formula  case  method  remark  ⁶⁷Zn C_Q [MHz]
low-density amorphous structure of InGaZnO4 at 5.24 grams per cubic centimetre  Zn atom (bonded to 4 O at 1.93 to 2.03 Å) (the lower in coupling of 2 such), pristine structure from quench run 5  LAK on r2SCAN geometries  such values missed their lab check; a learned potential made the glass  -20.1